Calculated properties

| formula | space group | system | method | remark | highest optical phonon frequency at Γ [cm⁻¹] |
|---|---|---|---|---|---|
| Co3CaB | Pm-3m | - | PBEsol | without LO-TO splitting | 618 |
| ordered Ga0.6Al0.4As | I-4m2 | - | PBEsol | without LO-TO splitting | 384 |
| BaAg2SiS2Te2 | C2 | - | SevenNet-l3i5 (machine-learned potential) | without LO-TO splitting | 511 |
| InRu3Ti2 | P4/mmm | - | PBEsol | without LO-TO splitting | 339 |
| Au7Pd | Fm-3m | - | PBEsol | without LO-TO splitting | 168 |
| SnGe2SiS8 | P-4 | on the lattice of SnGe2SiSe8 | r2SCAN | without LO-TO splitting | 498 |
| Rh3V | Pm-3m | [001] axis strained uniaxially by -2.4% | LDA | without LO-TO splitting | 253 |
| Cd2MgAsClI2 | Pm | - | r2SCAN | without LO-TO splitting | 302 |
| Pt2Ir2Ca4C3N | Fmmm | - | PBEsol | without LO-TO splitting | 994 |
| Zn2AuHf | F-43m | - | r2SCAN | without LO-TO splitting | 162 |
| Zr3N2 | R-3m | [1-100] axis strained uniaxially by -2.4% | PBEsol | without LO-TO splitting | 517 |
| Pt2PdSrO6 | Cmmm | +1.5% biaxial strain parallel to (100) | r2SCAN | without LO-TO splitting | 672 |
| CuGa2AsS2 | I-4m2 | - | r2SCAN | without LO-TO splitting | 349 |
| SnMn3 | Fm-3m | - | HSE06 | not the ground state; without LO-TO splitting | 190 |
| H2SeCl | P1 | - | HSE06+D3(BJ) | without LO-TO splitting | 2586 |
| AlFe2Ge | P4/mmm | - | PBEsol | without LO-TO splitting | 388 |